Computed values

According to r2SCAN meta-GGA, La located at the Σ7 (321)[-111] symmetrical tilt grain boundary in body-centred cubic Mo (one solute per 0.93 nm² of boundary area) (remark: this method missed its lab check) has a segregation energy at the most stable site, relative to a substitutional site in bulk Mo (negative = favorable segregation) of -2.48 eV.